First-principles data

Calculations on a Sr atom occupying a Hf lattice site paired with a La atom occupying a Hf lattice site (Sr_Hf–La_Hf) in monoclinic ordered Hf0.5Zr0.5O2 [Pc, No. 7] (ordered arrangement of the alloy atoms) with HSE06 (remark: the host may rearrange around La_Hf–Sr_Hf(-1)) yield a metastable ε(-1/-2) − E_v of 1.57 eV and a metastable E_c − ε(-1/-2) of 4.01 eV. With r²SCAN, we obtain for diffusion of interstitial F in AlAs (1- charge state) (remark: not checked against measurements) a 3D migration barrier of 1.40 eV. With HSE06, we obtain for trigonal ordered ZnSe0.5S0.5(10-10) [P3m1, No. 156] (terminated by ZnS over ZnSe, from the bulk band edges) an ionization potential (IP) of 6.24 eV. With r²SCAN+U, we obtain for triclinic Ca2Fe3O8(-111) [P-1, No. 2] (terminated by O over O and O) a sphere-integrated magnetisation of the outermost iron atoms of 3.08 μB.